First-principles data

Hf2ZrNbN4 (P2/m), +1.2% biaxial strain in the (001) plane
functional: DFT-PBE
maximum first-shell Hf–neighbour separation r_max: 2.246 Å
εzz (z normal to the (001) plane): -1.078 %

EuCo3Ag2 (P6/mmm, No. 191)
functional: DFT-PBEsol
theoretical band gap: 0.0 eV

Au2BiS3 (P2_1/c, No. 14)
functional: DFT-PBEsol
conduction-band effective mass: 1.18 m₀

LaCuOSe (P4/nmm, No. 129)
functional: GW (G₀W₀@PBE)
theoretical minimum direct band gap: 2.276 eV
lab value: band gap = 2.8 eV (ZrCuSiAs type)

BaSrHfZrO6 (P2/m), at 6 GPa
functional: SCAN
hole effective mass (harmonic mean over directions): 1.225 m₀

infinite-layer CaFeO2 (P4/mmm, No. 123)
functional: DFT-PBE
net magnetization: 0.8 μB/atom

BiVC2 (P63mc), -2.4% biaxial strain in the (0001) plane
functional: DFT (LDA)
total energy per atom referenced to zero strain: 19.83 meV per atom
average in-plane stress (σxx + σyy)/2 (tensile > 0): -8.238 GPa

ordered Ti0.5Zr0.5Si2 (Amm2, No. 38), lattice parameters set to TiVSi4 values
functional: DFT (LDA)
average nearest-neighbour interatomic distance: 2.445 Å
average distance from the Zr site to its 10 nearest neighbors: 2.640 Å